Computed values

DFT-PBEsol gives Tl2Ga2S2TeSe [Pm] an average of the 4 shortest interatomic distances from the Tl site of 2.778 angstrom.

DFT-HSE06 predicts that Li2TlAlSe2S2 [C2, #5] has an average of the 4 shortest interatomic distances from the Tl site of 2.606 angstrom.

DFT-r2SCAN gives InGaTlSb3 [Cc, #9] an average of the 4 shortest interatomic distances from the Tl site of 2.881 angstrom.